PBEsol run on RuSb (#62), (010) slab, 7.6 Å slab finished: work function = 4.6 eV
WC run on Sr₄AuGa (#123), (110) slab, 5.4 Å slab finished: work function = 1.5 eV
PBEsol run on Mo₃Al₂C (#213), (001) slab, 6.8 Å slab finished: work function = 4.4 eV
HSE06 run on TaPd2Zn, (110) film, about 8 Å thick, with Pt for the outermost Pd finished: work function = 4.8 eV
HSE06+D3(BJ) run on PdSeS (#156), ultrathin sheet, 3-layer (remark: doubtful: this k-mesh is coarse for a metal) finished: work function = 4.8 eV
GAM run on Rh₃Pd (#123), (110) slab, 3.8 Å slab finished: work function = 4.9 eV
v2-sregTM run on CaRuIrSi₂ (#119), (100) slab, 4.1 Å slab finished: work function = 4.3 eV
r2SCAN+SOC run on MgWRh₂ (#123), (110) slab, 8.1 Å slab finished: work function = 4.6 eV
HSE12s run on Y₅RuAg₄ (#123), (110) slab, 9.9 Å slab finished: work function = 3.3 eV
SOGGA run on Ba₄AgIn (#123), (101) slab, 15.9 Å slab finished: work function = 2.2 eV
r2SCAN+rVV10 run on Y₃Rh₂NiIn₃ (#189), (101̄0) slab, 19.3 Å slab finished: work function = 3.4 eV
PBEsol run on TaWMo2P4 (P3m1), (11-20) surface, 8.1 Å film finished: work function = 4.5 eV
HSE06 run on Nb₃MoRu (#63), (001) slab, 9.0 Å slab finished: work function = 4.5 eV
rMS-RPBEl run on ZrTi3Nb3 (P21/m), (110) surface, 7.7 Å film finished: work function = 3.4 eV
HSE06 run on WSi₂C₃ (#44), (100) slab, 4.6 Å slab (remark: doubtful) finished: work function = 4.6 eV
PBEsol run on Ba3Ag2Sn2 (C2/m), (010) surface, 9.9 Å film finished: work function = 2.7 eV